Relaxed structures from a DFT study of Co at the coincidence interface of Mo(110) with N-terminated TiN(111)

They can include metastable forms and reference structures, such as a clean host or a free molecule. Learned potentials proposed many of the starting structures, and made any amorphous part.

A periodic cell (CoMo82N52Ti39, net moment 2.1 μB), relaxed in r2SCAN with the first 40 atoms held:
174
Lattice="7.2762 2.5725 0 -1.819 12.8626 0 -0.2757 -3.5504 21.373" pbc="T T T"
Ti 0.015 -1.74 17.378
Ti 2.944 -1.738 17.407
Ti 1.447 0.794 17.412
Ti 4.363 0.821 17.388
Ti 2.827 3.326 17.446
Ti 5.783 3.336 17.439
Ti 4.052 11.103 17.44
Ti -0.108 3.313 17.484
Ti 4.223 5.902 17.507
Ti -0.28 8.522 17.497
Ti 1.272 5.947 17.57
Ti 2.655 8.497 17.606
Ti 5.615 8.504 17.551
N -0.018 -0.075 18.58
N 2.939 -0.001 18.638
N 1.364 2.379 18.619
N 4.292 2.438 18.578
N 1.493 -2.5 18.743
N 5.896 0.07 18.739
N 2.763 4.922 18.721
N 5.657 4.893 18.734
N -0.099 4.889 18.769
N 4.308 7.502 18.804
N 2.532 10.395 18.79
N 5.403 10.395 18.83
N 1.118 7.726 18.938
Mo 1.327 3.854 20.045
Mo 0.167 -1.526 20.117
Mo 2.932 -1.48 20.129
Mo 4.039 3.883 20.07
Mo 5.771 6.43 20.092
Mo 2.882 6.502 20.074
Mo -0.609 1.146 20.228
Mo 2.06 1.147 20.243
Mo 4.737 1.131 20.185
Mo -0.511 8.806 20.2
Mo 3.935 11.397 20.162
Mo 0.17 6.25 20.304
Mo 4.79 8.903 20.287
Mo 2.164 9.014 20.381
Mo 1.469 3.442 1.008
Mo 4.181 3.446 1.038
Mo 6.002 6.036 0.972
Mo 0.532 6.057 1.009
Mo 3.255 6.056 0.971
Mo 2.369 8.621 1.022
Mo 5.081 8.638 1.018
Mo 2.343 0.887 1.083
Mo 6.905 3.443 1.051
Mo -0.378 8.594 1.104
Mo -1.288 11.187 1.121
Mo 1.445 11.167 1.129
Mo 4.177 11.162 1.113
Mo 3.268 13.774 1.151
Mo 0.512 2.182 3.278
Mo 3.231 2.181 3.297
Mo 5.969 2.181 3.307
Mo -0.36 4.749 3.257
Mo 2.36 4.748 3.266
Mo 5.069 4.75 3.276
Mo 1.474 7.314 3.283
Mo 4.197 7.32 3.264
Mo 0.53 9.887 3.332
Mo 3.274 9.883 3.312
Mo 6.01 9.881 3.3
Mo -0.399 12.466 3.319
Mo 2.337 12.46 3.325
Mo 5.076 12.457 3.337
Mo 2.335 0.881 5.518
Mo 4.192 3.45 5.511
Mo 1.446 3.469 5.49
Mo 6.886 3.457 5.532
Mo 0.547 6.033 5.502
Mo 3.279 6.031 5.51
Mo 6.004 6.034 5.506
Mo -0.375 8.594 5.522
Mo 2.357 8.598 5.511
Mo 5.092 8.602 5.503
Mo -1.334 11.176 5.542
Mo 1.421 11.162 5.527
Mo 4.159 11.165 5.528
Mo 3.23 13.728 5.51
Mo 1.353 -0.434 7.74
Co 5.922 2.093 7.691
Mo 0.558 2.173 7.73
Mo 3.245 2.164 7.704
Mo -0.306 4.783 7.718
Mo 2.426 4.785 7.715
Mo 1.502 7.331 7.744
Mo 4.238 7.356 7.721
Mo 5.15 4.742 7.759
Mo -1.246 7.315 7.756
Mo 0.505 9.87 7.766
Mo 3.272 9.867 7.766
Mo 2.29 12.439 7.751
Mo 5.03 12.429 7.757
Mo 4.569 0.795 10.023
Mo 5.836 3.312 9.989
Mo 2.671 8.443 10.04
Mo 5.57 8.442 10.043
Mo -0.21 8.46 10.036
Mo 4.174 11.042 10.025
Mo -1.6 11.097 10
Mo 1.304 11.051 10.014
Mo 1.583 0.763 10.066
Mo -0.141 3.313 10.067
Mo 2.845 3.313 10.057
Mo 1.216 5.873 10.053
Mo 4.166 5.885 10.052
N 3.055 -0.052 11.278
N 0.059 -0.029 11.278
N 1.372 2.54 11.313
N 4.363 2.547 11.285
N -0.218 5.062 11.348
N 2.726 5.081 11.335
N 5.68 5.066 11.309
N 1.229 7.604 11.344
N 4.14 7.616 11.347
N -0.208 10.207 11.3
N 2.704 10.179 11.322
N 5.604 10.175 11.331
N 4.168 12.786 11.283
Ti 1.529 -0.921 12.514
Ti -0.062 1.675 12.539
Ti 2.892 1.678 12.532
Ti 5.856 1.657 12.51
Ti 2.639 11.929 12.52
Ti 1.317 4.232 12.586
Ti 4.268 4.236 12.565
Ti -0.203 6.771 12.61
Ti 2.725 6.779 12.61
Ti 5.654 6.777 12.601
Ti -1.706 9.34 12.557
Ti 1.224 9.341 12.586
Ti 4.149 9.339 12.6
N 0.066 -1.792 13.723
N 1.456 0.785 13.713
N 4.402 0.787 13.711
N 5.78 3.358 13.729
N 1.181 11.063 13.747
N -0.121 3.361 13.779
N 2.828 3.362 13.754
N 1.272 5.93 13.81
N 4.21 5.932 13.799
N -0.235 8.485 13.791
N 2.689 8.486 13.809
N 5.616 8.493 13.811
N 4.11 11.057 13.768
Ti 0.007 -0.077 14.97
Ti 2.952 -0.086 14.976
Ti 5.878 -0.089 14.992
Ti 1.38 2.479 14.978
Ti 4.336 2.494 14.978
Ti 2.765 5.051 15.028
Ti 5.71 5.052 15.001
Ti -0.286 10.201 15.015
Ti 2.653 10.197 15.044
Ti -0.173 5.049 15.065
Ti 1.238 7.629 15.093
Ti 4.165 7.632 15.089
Ti 5.591 10.204 15.069
N 1.485 -0.924 16.18
N 4.42 -0.925 16.212
N -0.066 1.632 16.207
N 2.881 1.639 16.179
N 5.823 1.646 16.172
N 4.269 4.202 16.237
N -1.741 9.358 16.246
N 1.318 4.205 16.281
N -0.209 6.77 16.337
N 2.721 6.772 16.34
N 5.66 6.769 16.304
N 1.203 9.35 16.298
N 4.124 9.343 16.333

A periodic cell (CoMo82N52Ti39, net moment 2.1 μB), relaxed in r2SCAN with the first 40 atoms held:
174
Lattice="7.2762 2.5725 0 -1.819 12.8626 0 -0.2757 -3.5504 21.373" pbc="T T T"
Ti 0.015 -1.74 17.378
Ti 2.944 -1.738 17.407
Ti 1.447 0.794 17.412
Ti 4.363 0.821 17.388
Ti 2.827 3.326 17.446
Ti 5.783 3.336 17.439
Ti 4.052 11.103 17.44
Ti -0.108 3.313 17.484
Ti 4.223 5.902 17.507
Ti -0.28 8.522 17.497
Ti 1.272 5.947 17.57
Ti 2.655 8.497 17.606
Ti 5.615 8.504 17.551
N -0.018 -0.075 18.58
N 2.939 -0.001 18.638
N 1.364 2.379 18.619
N 4.292 2.438 18.578
N 1.493 -2.5 18.743
N 5.896 0.07 18.739
N 2.763 4.922 18.721
N 5.657 4.893 18.734
N -0.099 4.889 18.769
N 4.308 7.502 18.804
N 2.532 10.395 18.79
N 5.403 10.395 18.83
N 1.118 7.726 18.938
Mo 1.327 3.854 20.045
Mo 0.167 -1.526 20.117
Mo 2.932 -1.48 20.129
Mo 4.039 3.883 20.07
Mo 5.771 6.43 20.092
Mo 2.882 6.502 20.074
Mo -0.609 1.146 20.228
Mo 2.06 1.147 20.243
Mo 4.737 1.131 20.185
Mo -0.511 8.806 20.2
Mo 3.935 11.397 20.162
Mo 0.17 6.25 20.304
Mo 4.79 8.903 20.287
Mo 2.164 9.014 20.381
Mo 1.458 3.443 1.008
Mo 4.171 3.446 1.038
Mo 5.99 6.038 0.968
Mo 0.524 6.059 1.007
Mo 3.244 6.057 0.973
Mo 2.36 8.62 1.023
Mo 5.07 8.639 1.019
Mo 2.33 0.89 1.082
Mo 6.895 3.441 1.052
Mo -0.392 8.596 1.106
Mo -1.301 11.187 1.121
Mo 1.434 11.169 1.132
Mo 4.166 11.162 1.112
Mo 3.256 13.774 1.15
Mo 0.484 2.18 3.278
Mo 3.209 2.179 3.296
Mo 5.942 2.184 3.313
Mo -0.377 4.743 3.264
Mo 2.335 4.748 3.262
Mo 5.047 4.75 3.268
Mo 1.452 7.314 3.285
Mo 4.175 7.317 3.262
Mo 0.516 9.88 3.327
Mo 3.254 9.883 3.313
Mo 5.991 9.879 3.298
Mo -0.42 12.46 3.312
Mo 2.315 12.46 3.33
Mo 5.048 12.462 3.348
Mo 2.289 0.871 5.507
Mo 4.997 0.887 5.542
Mo 1.436 3.446 5.51
Mo 4.127 3.461 5.52
Mo 6.853 3.455 5.509
Mo 0.52 6.025 5.505
Mo 3.249 6.029 5.508
Mo 5.97 6.035 5.494
Mo -0.405 8.595 5.525
Mo 2.333 8.594 5.512
Mo 5.065 8.601 5.503
Mo -1.342 11.163 5.525
Mo 1.393 11.162 5.528
Mo 4.135 11.162 5.526
Mo 1.331 -0.426 7.737
Co 3.162 2.103 7.678
Mo 5.862 2.143 7.728
Mo 0.499 2.183 7.721
Mo 2.389 4.745 7.743
Mo -0.339 4.781 7.707
Mo 5.083 4.751 7.738
Mo 1.469 7.339 7.735
Mo 4.203 7.338 7.727
Mo 2.243 12.424 7.747
Mo -1.275 7.31 7.757
Mo 0.481 9.855 7.77
Mo 3.245 9.87 7.764
Mo 4.988 12.433 7.764
Mo 1.638 0.782 10.037
Mo 4.603 0.818 10.001
Mo 2.874 3.318 9.992
Mo 1.234 5.875 10.049
Mo -0.214 8.45 10.038
Mo 2.676 8.44 10.042
Mo 5.576 8.436 10.045
Mo 4.185 11.037 10.031
Mo -1.583 11.056 10.01
Mo 1.292 11.051 10.02
Mo -0.107 3.315 10.056
Mo 5.911 3.314 10.078
Mo 4.2 5.875 10.07
N 3.077 -0.061 11.274
N 0.125 -0.044 11.277
N 1.41 2.546 11.293
N 4.381 2.55 11.282
N -0.202 5.066 11.342
N 2.743 5.058 11.322
N 5.71 5.102 11.325
N 1.235 7.603 11.345
N -0.189 10.19 11.315
N 2.707 10.178 11.322
N 5.608 10.168 11.336
N 4.167 12.789 11.288
N 4.146 7.618 11.352
Ti 1.538 -0.92 12.512
Ti 2.921 1.673 12.517
Ti 5.873 1.659 12.507
Ti 2.656 11.921 12.531
Ti -0.043 1.679 12.551
Ti 1.337 4.225 12.575
Ti 4.279 4.24 12.556
Ti -0.192 6.767 12.611
Ti 2.734 6.774 12.611
Ti 5.665 6.789 12.601
Ti -1.694 9.337 12.563
Ti 1.235 9.336 12.591
Ti 4.156 9.339 12.601
N 0.077 -1.794 13.727
N 1.473 0.786 13.711
N 4.415 0.786 13.711
N 2.842 3.36 13.75
N 5.795 3.359 13.724
N 1.19 11.062 13.748
N -0.107 3.365 13.778
N 1.282 5.927 13.808
N 4.22 5.929 13.797
N -0.226 8.482 13.795
N 2.697 8.482 13.81
N 5.624 8.494 13.815
N 4.12 11.056 13.773
Ti 0.018 -0.077 14.97
Ti 2.957 -0.085 14.976
Ti 5.883 -0.09 14.994
Ti 1.392 2.479 14.978
Ti 4.348 2.495 14.974
Ti 2.773 5.05 15.028
Ti 5.722 5.051 14.998
Ti -0.277 10.2 15.019
Ti 2.66 10.198 15.045
Ti -0.163 5.049 15.066
Ti 1.245 7.627 15.097
Ti 4.172 7.628 15.087
Ti 5.595 10.203 15.067
N 1.49 -0.924 16.181
N 4.423 -0.924 16.213
N -0.06 1.632 16.206
N 2.888 1.641 16.178
N 5.829 1.647 16.171
N 4.274 4.202 16.235
N -1.737 9.358 16.247
N 1.324 4.204 16.28
N -0.208 6.769 16.338
N 2.725 6.771 16.34
N 5.664 6.769 16.305
N 1.207 9.348 16.3
N 4.128 9.341 16.335

A periodic cell (CoMo82N52Ti39, net moment 1.9 μB), relaxed in r2SCAN with the first 40 atoms held:
174
Lattice="7.2762 2.5725 0 -1.819 12.8626 0 -0.2757 -3.5504 21.373" pbc="T T T"
Ti 0.015 -1.74 17.378
Ti 2.944 -1.738 17.407
Ti 1.447 0.794 17.412
Ti 4.363 0.821 17.388
Ti 2.827 3.326 17.446
Ti 5.783 3.336 17.439
Ti 4.052 11.103 17.44
Ti -0.108 3.313 17.484
Ti 4.223 5.902 17.507
Ti -0.28 8.522 17.497
Ti 1.272 5.947 17.57
Ti 2.655 8.497 17.606
Ti 5.615 8.504 17.551
N -0.018 -0.075 18.58
N 2.939 -0.001 18.638
N 1.364 2.379 18.619
N 4.292 2.438 18.578
N 1.493 -2.5 18.743
N 5.896 0.07 18.739
N 2.763 4.922 18.721
N 5.657 4.893 18.734
N -0.099 4.889 18.769
N 4.308 7.502 18.804
N 2.532 10.395 18.79
N 5.403 10.395 18.83
N 1.118 7.726 18.938
Mo 1.327 3.854 20.045
Mo 0.167 -1.526 20.117
Mo 2.932 -1.48 20.129
Mo 4.039 3.883 20.07
Mo 5.771 6.43 20.092
Mo 2.882 6.502 20.074
Mo -0.609 1.146 20.228
Mo 2.06 1.147 20.243
Mo 4.737 1.131 20.185
Mo -0.511 8.806 20.2
Mo 3.935 11.397 20.162
Mo 0.17 6.25 20.304
Mo 4.79 8.903 20.287
Mo 2.164 9.014 20.381
Mo 1.466 3.446 1.009
Mo 6.902 3.449 1.05
Mo 4.18 3.451 1.039
Mo 5.999 6.041 0.97
Mo 0.531 6.063 1.011
Mo 3.252 6.061 0.972
Mo 2.371 8.623 1.021
Mo 5.081 8.641 1.02
Mo 2.339 0.894 1.081
Mo -0.376 8.596 1.105
Mo -1.286 11.19 1.121
Mo 1.447 11.17 1.129
Mo 4.178 11.163 1.113
Mo 3.267 13.778 1.149
Mo 0.503 2.199 3.289
Mo 3.232 2.192 3.297
Mo 5.97 2.189 3.303
Mo -0.361 4.758 3.262
Mo 2.354 4.763 3.254
Mo 5.065 4.766 3.274
Mo 1.474 7.318 3.292
Mo 4.197 7.327 3.267
Mo 0.544 9.878 3.331
Mo 3.276 9.885 3.311
Mo 6.01 9.886 3.298
Mo -0.397 12.47 3.311
Mo 2.336 12.467 3.326
Mo 5.079 12.46 3.338
Mo 2.336 0.893 5.51
Mo 1.446 3.489 5.497
Mo 4.172 3.485 5.482
Mo 6.889 3.479 5.505
Mo 0.551 6.039 5.509
Mo 3.281 6.051 5.532
Mo 5.98 6.071 5.535
Mo -0.379 8.596 5.53
Mo 2.38 8.591 5.533
Mo 5.09 8.609 5.515
Mo -1.307 11.168 5.511
Mo 1.423 11.165 5.52
Mo 4.158 11.167 5.523
Mo 3.244 13.74 5.511
Mo 1.361 -0.436 7.724
Mo 5.936 2.142 7.699
Mo 0.571 2.22 7.736
Mo 3.247 2.179 7.7
Mo -0.306 4.806 7.727
Mo 2.464 4.832 7.722
Mo 2.27 12.424 7.748
Mo 5.157 4.816 7.756
Mo -1.281 7.28 7.755
Mo 1.507 7.341 7.752
Co 4.252 7.375 7.766
Mo 0.491 9.85 7.767
Mo 3.243 9.861 7.759
Mo 5.012 12.416 7.762
Mo 4.566 0.775 10.039
Mo 4.176 5.891 10.012
Mo -0.224 8.447 10.03
Mo 2.692 8.44 10.016
Mo 5.573 8.434 10.03
Mo 4.188 11.015 10.021
Mo -1.594 11.055 10.009
Mo 1.286 11.055 10.025
Mo 1.596 0.757 10.058
Mo -0.158 3.318 10.068
Mo 2.826 3.295 10.056
Mo 5.857 3.3 10.056
Mo 1.247 5.877 10.056
N 3.047 -0.065 11.287
N 0.073 -0.048 11.279
N 1.363 2.534 11.316
N 4.353 2.545 11.287
N -0.216 5.066 11.339
N 2.75 5.079 11.326
N 5.663 5.095 11.318
N 1.238 7.61 11.333
N 4.138 7.617 11.349
N -0.2 10.185 11.309
N 2.701 10.167 11.315
N 5.606 10.157 11.331
N 4.17 12.772 11.286
Ti 1.521 -0.924 12.514
Ti 2.898 1.673 12.52
Ti 5.85 1.653 12.504
Ti 2.644 11.918 12.528
Ti -0.06 1.674 12.551
Ti 1.317 4.231 12.583
Ti 4.26 4.246 12.569
Ti -0.202 6.767 12.608
Ti 2.726 6.781 12.606
Ti 5.65 6.788 12.595
Ti -1.702 9.337 12.564
Ti 1.227 9.335 12.584
Ti 4.15 9.332 12.598
N 0.065 -1.797 13.726
N 1.456 0.782 13.714
N 4.4 0.783 13.713
N 5.779 3.355 13.726
N 1.181 11.059 13.747
N -0.12 3.362 13.777
N 2.827 3.357 13.751
N 1.274 5.928 13.808
N 4.21 5.933 13.8
N -0.233 8.48 13.792
N 2.69 8.485 13.81
N 5.617 8.493 13.813
N 4.111 11.054 13.771
Ti 0.005 -0.081 14.971
Ti 2.95 -0.089 14.977
Ti 5.878 -0.092 14.996
Ti 1.381 2.479 14.977
Ti 4.338 2.495 14.976
Ti 2.765 5.049 15.028
Ti 5.712 5.052 15
Ti -0.282 10.196 15.017
Ti 2.655 10.194 15.048
Ti -0.172 5.048 15.063
Ti 1.238 7.625 15.093
Ti 4.166 7.628 15.088
Ti 5.59 10.201 15.067
N 1.484 -0.926 16.181
N 4.419 -0.925 16.211
N -0.065 1.63 16.206
N 2.881 1.638 16.179
N 5.822 1.645 16.173
N 4.269 4.202 16.235
N -1.74 9.357 16.247
N 1.319 4.204 16.28
N -0.21 6.769 16.337
N 2.721 6.771 16.34
N 5.66 6.769 16.305
N 1.204 9.347 16.298
N 4.125 9.341 16.334

A periodic cell (CoMo82N52Ti39, net moment 1.9 μB), relaxed in r2SCAN with the first 40 atoms held:
174
Lattice="7.2762 2.5725 0 -1.819 12.8626 0 -0.2757 -3.5504 21.373" pbc="T T T"
Ti 0.015 -1.74 17.378
Ti 2.944 -1.738 17.407
Ti 1.447 0.794 17.412
Ti 4.363 0.821 17.388
Ti 2.827 3.326 17.446
Ti 5.783 3.336 17.439
Ti 4.052 11.103 17.44
Ti -0.108 3.313 17.484
Ti 4.223 5.902 17.507
Ti -0.28 8.522 17.497
Ti 1.272 5.947 17.57
Ti 2.655 8.497 17.606
Ti 5.615 8.504 17.551
N -0.018 -0.075 18.58
N 2.939 -0.001 18.638
N 1.364 2.379 18.619
N 4.292 2.438 18.578
N 1.493 -2.5 18.743
N 5.896 0.07 18.739
N 2.763 4.922 18.721
N 5.657 4.893 18.734
N -0.099 4.889 18.769
N 4.308 7.502 18.804
N 2.532 10.395 18.79
N 5.403 10.395 18.83
N 1.118 7.726 18.938
Mo 1.327 3.854 20.045
Mo 0.167 -1.526 20.117
Mo 2.932 -1.48 20.129
Mo 4.039 3.883 20.07
Mo 5.771 6.43 20.092
Mo 2.882 6.502 20.074
Mo -0.609 1.146 20.228
Mo 2.06 1.147 20.243
Mo 4.737 1.131 20.185
Mo -0.511 8.806 20.2
Mo 3.935 11.397 20.162
Mo 0.17 6.25 20.304
Mo 4.79 8.903 20.287
Mo 2.164 9.014 20.381
Mo 1.473 3.446 1.01
Mo 4.186 3.449 1.037
Mo 6.006 6.04 0.972
Mo 0.539 6.06 1.009
Mo 3.259 6.06 0.975
Mo 2.379 8.622 1.022
Mo 5.089 8.642 1.018
Mo 2.346 0.895 1.081
Mo 6.911 3.447 1.05
Mo -0.369 8.595 1.105
Mo -1.28 11.19 1.121
Mo 1.456 11.168 1.13
Mo 4.186 11.163 1.111
Mo 3.273 13.777 1.149
Mo 0.522 2.197 3.286
Mo 3.241 2.197 3.306
Mo 5.985 2.192 3.305
Mo -0.344 4.759 3.262
Mo 2.369 4.764 3.261
Mo 5.08 4.761 3.267
Mo 1.487 7.321 3.284
Mo 4.213 7.323 3.273
Mo 0.555 9.882 3.325
Mo 3.294 9.881 3.32
Mo 6.024 9.883 3.3
Mo -0.381 12.47 3.309
Mo 2.351 12.468 3.325
Mo 5.09 12.462 3.336
Mo 2.358 0.899 5.515
Mo 1.443 3.505 5.527
Mo 4.193 3.49 5.488
Mo 6.916 3.478 5.494
Mo 0.566 6.045 5.512
Mo 3.302 6.045 5.513
Mo 6.029 6.056 5.538
Mo -0.361 8.6 5.524
Mo 2.379 8.597 5.52
Mo 5.133 8.598 5.527
Mo -1.284 11.165 5.511
Mo 1.442 11.167 5.518
Mo 4.179 11.166 5.524
Mo 3.262 13.744 5.513
Mo 1.395 -0.438 7.721
Mo 3.284 2.194 7.708
Mo 5.97 2.16 7.694
Mo 2.461 4.813 7.724
Mo 5.209 4.826 7.739
Mo 1.494 7.304 7.742
Mo 4.286 7.356 7.747
Mo 2.293 12.425 7.746
Mo 0.614 2.226 7.751
Co -0.241 4.819 7.753
Mo -1.247 7.301 7.757
Mo 0.517 9.85 7.766
Mo 3.277 9.86 7.764
Mo 5.033 12.428 7.762
Mo 4.563 0.782 10.041
Mo -0.18 3.337 10.008
Mo 1.212 5.865 10.034
Mo -0.209 8.44 10.032
Mo 2.663 8.444 10.033
Mo 5.579 8.438 10.015
Mo 1.295 11.045 10.013
Mo 4.173 11.041 10.031
Mo -1.605 11.063 10.018
Mo 1.578 0.75 10.059
Mo 2.789 3.307 10.058
Mo 5.818 3.291 10.062
Mo 4.168 5.888 10.064
N 3.037 -0.065 11.28
N 0.055 -0.038 11.278
N 1.321 2.543 11.301
N 4.324 2.544 11.296
N -0.225 5.065 11.348
N 2.71 5.076 11.337
N 5.681 5.091 11.318
N 1.227 7.59 11.338
N 4.143 7.622 11.335
N -0.2 10.191 11.305
N 2.698 10.174 11.319
N 5.601 10.161 11.326
N 4.161 12.782 11.292
Ti 1.512 -0.925 12.51
Ti -0.075 1.68 12.549
Ti 2.885 1.673 12.526
Ti 5.841 1.657 12.505
Ti 2.633 11.923 12.527
Ti 1.302 4.232 12.581
Ti 4.252 4.241 12.57
Ti -0.205 6.764 12.609
Ti 2.719 6.777 12.607
Ti 5.647 6.786 12.599
Ti -1.709 9.336 12.557
Ti 1.223 9.338 12.588
Ti 4.147 9.337 12.595
N 0.059 -1.795 13.725
N 1.448 0.782 13.712
N 4.392 0.784 13.712
N 5.77 3.355 13.727
N 1.174 11.061 13.747
N -0.128 3.363 13.781
N 2.818 3.359 13.752
N 1.268 5.929 13.81
N 4.204 5.931 13.799
N -0.239 8.483 13.791
N 2.686 8.483 13.808
N 5.611 8.494 13.813
N 4.106 11.055 13.768
Ti 0.001 -0.077 14.971
Ti 2.945 -0.089 14.977
Ti 5.876 -0.093 14.993
Ti 1.375 2.479 14.978
Ti 4.331 2.494 14.975
Ti 2.759 5.049 15.027
Ti 5.704 5.051 15
Ti -0.286 10.198 15.02
Ti 2.652 10.194 15.044
Ti -0.177 5.049 15.066
Ti 1.235 7.627 15.093
Ti 4.16 7.629 15.085
Ti 5.587 10.202 15.07
N 1.481 -0.925 16.181
N 4.417 -0.925 16.211
N -0.069 1.631 16.206
N 2.878 1.639 16.178
N 5.819 1.645 16.172
N 4.265 4.201 16.236
N -1.743 9.358 16.245
N 1.316 4.204 16.281
N -0.211 6.769 16.338
N 2.72 6.771 16.339
N 5.657 6.769 16.305
N 1.202 9.348 16.298
N 4.123 9.341 16.334

A periodic cell (CoMo82N52Ti39, net moment 2.1 μB), relaxed in r2SCAN with the first 40 atoms held:
174
Lattice="7.2762 2.5725 0 -1.819 12.8626 0 -0.2757 -3.5504 21.373" pbc="T T T"
Ti 0.015 -1.74 17.378
Ti 2.944 -1.738 17.407
Ti 1.447 0.794 17.412
Ti 4.363 0.821 17.388
Ti 2.827 3.326 17.446
Ti 5.783 3.336 17.439
Ti 4.052 11.103 17.44
Ti -0.108 3.313 17.484
Ti 4.223 5.902 17.507
Ti -0.28 8.522 17.497
Ti 1.272 5.947 17.57
Ti 2.655 8.497 17.606
Ti 5.615 8.504 17.551
N -0.018 -0.075 18.58
N 2.939 -0.001 18.638
N 1.364 2.379 18.619
N 4.292 2.438 18.578
N 1.493 -2.5 18.743
N 5.896 0.07 18.739
N 2.763 4.922 18.721
N 5.657 4.893 18.734
N -0.099 4.889 18.769
N 4.308 7.502 18.804
N 2.532 10.395 18.79
N 5.403 10.395 18.83
N 1.118 7.726 18.938
Mo 1.327 3.854 20.045
Mo 0.167 -1.526 20.117
Mo 2.932 -1.48 20.129
Mo 4.039 3.883 20.07
Mo 5.771 6.43 20.092
Mo 2.882 6.502 20.074
Mo -0.609 1.146 20.228
Mo 2.06 1.147 20.243
Mo 4.737 1.131 20.185
Mo -0.511 8.806 20.2
Mo 3.935 11.397 20.162
Mo 0.17 6.25 20.304
Mo 4.79 8.903 20.287
Mo 2.164 9.014 20.381
Mo 1.476 3.441 1.012
Mo 4.189 3.447 1.037
Mo 6.911 3.444 1.05
Mo 6.007 6.036 0.969
Mo 0.538 6.058 1.007
Mo 3.26 6.055 0.973
Mo 2.377 8.62 1.02
Mo 5.086 8.64 1.018
Mo 2.348 0.889 1.083
Mo -0.371 8.595 1.105
Mo -1.28 11.188 1.122
Mo 1.453 11.168 1.129
Mo 4.184 11.162 1.111
Mo 3.276 13.773 1.151
Mo 0.523 2.182 3.284
Mo 3.249 2.182 3.296
Mo 5.983 2.183 3.307
Mo 5.086 4.748 3.28
Mo -0.346 4.751 3.258
Mo 2.369 4.755 3.256
Mo 1.484 7.317 3.285
Mo 4.211 7.321 3.262
Mo 0.552 9.882 3.321
Mo 3.281 9.889 3.317
Mo 6.022 9.883 3.299
Mo -0.382 12.463 3.312
Mo 2.35 12.466 3.332
Mo 5.089 12.455 3.333
Mo 2.356 0.885 5.531
Mo 6.937 3.445 5.528
Mo 1.467 3.468 5.497
Mo 4.191 3.475 5.487
Mo 0.563 6.035 5.5
Mo 3.293 6.039 5.506
Mo 6.023 6.035 5.509
Mo -0.36 8.6 5.527
Mo 2.378 8.599 5.509
Mo 5.107 8.605 5.503
Mo -1.293 11.158 5.511
Mo 1.42 11.176 5.543
Mo 4.178 11.166 5.527
Mo 3.265 13.739 5.522
Co 1.393 -0.483 7.709
Mo 3.267 2.147 7.7
Mo 5.969 2.152 7.704
Mo -0.284 4.8 7.711
Mo 2.445 4.791 7.719
Mo 5.163 4.778 7.733
Mo 1.521 7.337 7.74
Mo 4.26 7.351 7.73
Mo 0.599 2.166 7.763
Mo -1.228 7.315 7.76
Mo 0.534 9.866 7.764
Mo 3.287 9.883 7.764
Mo 2.292 12.426 7.752
Mo 5.061 12.45 7.762
Mo 1.538 0.74 9.992
Mo 4.537 0.786 10.044
Mo 1.209 5.877 10.049
Mo 5.566 8.441 10.042
Mo -0.222 8.464 10.029
Mo 2.674 8.452 10.038
Mo 4.186 11.04 10.021
Mo -1.613 11.084 10.011
Mo 1.284 11.082 10.01
Mo -0.164 3.316 10.053
Mo 2.82 3.315 10.057
Mo 5.826 3.316 10.076
Mo 4.15 5.881 10.061
N 0.057 -0.033 11.284
N 3.016 -0.038 11.276
N 1.358 2.505 11.295
N 4.329 2.543 11.3
N -0.223 5.06 11.345
N 2.712 5.077 11.34
N 5.665 5.1 11.327
N 1.226 7.609 11.339
N 4.135 7.618 11.348
N -0.206 10.202 11.299
N 2.69 10.195 11.31
N 5.602 10.175 11.33
N 4.158 12.794 11.287
Ti 1.514 -0.922 12.513
Ti 2.882 1.677 12.523
Ti 5.837 1.663 12.515
Ti -1.717 9.349 12.545
Ti 2.637 11.928 12.529
Ti -0.069 1.676 12.55
Ti 1.309 4.221 12.583
Ti 4.253 4.243 12.572
Ti -0.207 6.771 12.609
Ti 2.717 6.782 12.609
Ti 5.646 6.787 12.604
Ti 1.218 9.342 12.583
Ti 4.143 9.346 12.597
N 0.058 -1.791 13.725
N 1.448 0.785 13.717
N 4.392 0.786 13.713
N 5.771 3.359 13.731
N 1.173 11.066 13.743
N -0.127 3.365 13.781
N 2.818 3.361 13.757
N 1.265 5.93 13.807
N 4.202 5.934 13.802
N -0.242 8.486 13.788
N 2.683 8.488 13.807
N 5.61 8.498 13.811
N 4.105 11.059 13.768
Ti 0 -0.076 14.973
Ti 2.945 -0.086 14.977
Ti 5.876 -0.091 14.993
Ti 1.374 2.481 14.982
Ti 4.329 2.494 14.977
Ti 2.757 5.051 15.028
Ti 5.706 5.053 15.001
Ti -0.287 10.201 15.015
Ti 2.647 10.199 15.041
Ti -0.177 5.053 15.066
Ti 1.237 7.631 15.099
Ti 4.161 7.634 15.087
Ti 5.586 10.204 15.067
N 1.481 -0.924 16.181
N 4.417 -0.924 16.211
N -0.069 1.632 16.208
N 2.877 1.64 16.18
N 5.819 1.646 16.173
N 4.265 4.203 16.237
N -1.742 9.359 16.246
N 1.316 4.205 16.281
N -0.212 6.772 16.336
N 2.72 6.772 16.34
N 5.657 6.771 16.305
N 4.121 9.344 16.333
N 1.201 9.35 16.298
